DFT results

Ag2MgI4 in I-42m | DFT-r2SCAN | ρ_calc: 4.65 g cm⁻³ | E_compound − E_competing phases: 20 meV per atom | cohesive energy of the solid: 2.47 eV/atom
Mg2CoRh5B2 in P4/mbm | DFT-r2SCAN | ρ_calc: 8.50 g cm⁻³ | E_compound − E_competing phases: -48 meV per atom | cohesive energy of the solid: 5.29 eV/atom | density of states at the Fermi level: 0.43 per eV per atom
ordered PbZr0.75Ti0.25O3 in No. 107 | DFT-r2SCAN | ρ_calc: 7.85 g cm⁻³ | E_compound − E_competing phases: 40 meV per atom | cohesive energy of the solid: 6.01 eV/atom
Mg3TiO5 in No. 2 | DFT-r2SCAN | ρ_calc: 3.61 g cm⁻³ | E_compound − E_competing phases: 29 meV per atom | cohesive energy of the solid: 5.76 eV/atom
Ga2HfTaN5 in No. 26 | DFT-r2SCAN | ρ_calc: 8.59 g cm⁻³ | E_compound − E_competing phases: 97 meV per atom | cohesive energy of the solid: 5.94 eV/atom
CoNi2Cu in P4/mmm | DFT-r2SCAN | ρ_calc: 9.11 g cm⁻³ | E_compound − E_competing phases: 74 meV per atom | cohesive energy of the solid: 4.42 eV/atom | density of states at the Fermi level: 0.64 per eV per atom
TiGeSb2S6 in No. 182 | optB86b-vdW | ρ_calc: 3.87 g cm⁻³ | E_compound − E_competing phases: 154 meV per atom
LaGeNbSe5 in P1 | r²SCAN+rVV10 | ρ_calc: 5.50 g cm⁻³ | E_compound − E_competing phases: 67 meV per atom | cohesive energy of the solid: 4.72 eV/atom | density of states at the Fermi level: 0.13 per eV per atom
PrZn3MnN4 in No. 11 | DFT-r2SCAN | ρ_calc: 6.47 g cm⁻³ | E_compound − E_competing phases: 81 meV per atom | density of states at the Fermi level: 0.12 per eV per atom
Ba3Ni3As4 in No. 189 | DFT-r2SCAN | ρ_calc: 5.66 g cm⁻³ | E_compound − E_competing phases: 228 meV per atom | cohesive energy of the solid: 3.84 eV/atom | density of states at the Fermi level: 0.28 per eV per atom
Hf3TaRh in No. 107 | DFT-r2SCAN | ρ_calc: 14.16 g cm⁻³ | E_compound − E_competing phases: 85 meV per atom | cohesive energy of the solid: 6.80 eV/atom | density of states at the Fermi level: 1.26 per eV per atom
K2Na2VMo3O12 in No. 99 | DFT-r2SCAN | ρ_calc: 4.73 g cm⁻³ | cohesive energy of the solid: 5.24 eV/atom | density of states at the Fermi level: 0.20 per eV per atom
LuGa3O6 in No. 41 | DFT-r2SCAN | ρ_calc: 7.87 g cm⁻³ | E_compound − E_competing phases: 71 meV per atom | cohesive energy of the solid: 5.47 eV/atom
Ni12Al11Si in No. 143 | DFT-r2SCAN | ρ_calc: 5.99 g cm⁻³ | E_compound − E_competing phases: 13 meV per atom | cohesive energy of the solid: 4.82 eV/atom | density of states at the Fermi level: 0.12 per eV per atom
VCu2Bi in No. 14 | r²SCAN+rVV10 | ρ_calc: 9.22 g cm⁻³ | E_compound − E_competing phases: 73 meV per atom | cohesive energy of the solid: 3.88 eV/atom | density of states at the Fermi level: 0.53 per eV per atom
Ca2TiVN4 in No. 11 | DFT-r2SCAN | ρ_calc: 3.78 g cm⁻³ | E_compound − E_competing phases: 71 meV per atom | cohesive energy of the solid: 5.56 eV/atom | density of states at the Fermi level: 0.09 per eV per atom
hafnium dioxide in No. 60, NSP calculation | r²SCAN+rVV10 | ρ_calc: 9.59 g cm⁻³ | cohesive energy of the solid: 7.96 eV/atom [experiment: HfO2 (monoclinic, P21/c): cohesive energy 7.81 eV per atom (atomization enthalpy at 298 K, thermochemical cycle); HfO2 (phase not stated): density 10.108 g/cm³ (X-ray diffraction)]
MgCo8Ru3 in No. 164 | DFT-PBEsol | ρ_calc: 9.46 g cm⁻³ | E_compound − E_competing phases: 223 meV per atom | density of states at the Fermi level: 1.35 per eV per atom
CaZnSn2 in Cmcm | DFT-r2SCAN | ρ_calc: 5.77 g cm⁻³ | E_compound − E_competing phases: 160 meV per atom | cohesive energy of the solid: 2.80 eV/atom | density of states at the Fermi level: 0.49 per eV per atom
Be2InSi2N5 in No. 4 | DFT-r2SCAN | ρ_calc: 4.61 g cm⁻³ | E_compound − E_competing phases: 66 meV per atom | cohesive energy of the solid: 5.40 eV/atom
Zn2S3 in Pmn21 | r²SCAN+rVV10 | ρ_calc: 3.75 g cm⁻³ | cohesive energy of the solid: 3.28 eV/atom
Ti2AuGa in No. 139, NSP calculation | DFT-r2SCAN | ρ_calc: 9.35 g cm⁻³ | cohesive energy of the solid: 4.38 eV/atom | density of states at the Fermi level: 1.019 per eV per atom
TiPd3Si3 in Cmcm | DFT-r2SCAN | ρ_calc: 7.40 g cm⁻³ | E_compound − E_competing phases: 50 meV per atom | cohesive energy of the solid: 5.05 eV/atom | density of states at the Fermi level: 0.29 per eV per atom
TaVSbTe6 in No. 163 | r²SCAN+rVV10 | ρ_calc: 6.97 g cm⁻³ | E_compound − E_competing phases: 119 meV per atom | cohesive energy of the solid: 3.70 eV/atom | density of states at the Fermi level: 0.32 per eV per atom
ZnMo2O7 in R-3 | DFT-r2SCAN | ρ_calc: 3.34 g cm⁻³ | E_compound − E_competing phases: 29 meV per atom | cohesive energy of the solid: 5.25 eV/atom
GaAl2BN4 in No. 4 | DFT-r2SCAN | ρ_calc: 3.94 g cm⁻³ | E_compound − E_competing phases: 86 meV per atom | cohesive energy of the solid: 5.66 eV/atom
Y2Ni2O5 in No. 26 | r²SCAN+U | ρ_calc: 6.14 g cm⁻³ | E_compound − E_competing phases: 96 meV per atom
MoAu5P4 in P4/mmm | r²SCAN+rVV10 | ρ_calc: 11.55 g cm⁻³ | E_compound − E_competing phases: 209 meV per atom | cohesive energy of the solid: 3.94 eV/atom | density of states at the Fermi level: 0.32 per eV per atom
Mg2O in No. 227 | DFT-r2SCAN | ρ_calc: 2.67 g cm⁻³ | E_compound − E_competing phases: 281 meV per atom | cohesive energy of the solid: 3.79 eV/atom | density of states at the Fermi level: 0.03 per eV per atom
HfO(C2O4) in No. 15 | r²SCAN+rVV10 | ρ_calc: 3.42 g cm⁻³ | E_compound − E_competing phases: 164 meV per atom | cohesive energy of the solid: 6.61 eV/atom
BaZrWN4 in No. 15 | DFT-r2SCAN | ρ_calc: 6.73 g cm⁻³ | E_compound − E_competing phases: -69 meV per atom | cohesive energy of the solid: 6.24 eV/atom
Ni9Ge in R-3m | DFT-r2SCAN | ρ_calc: 9.29 g cm⁻³ | E_compound − E_competing phases: 15 meV per atom | cohesive energy of the solid: 4.66 eV/atom | density of states at the Fermi level: 1.05 per eV per atom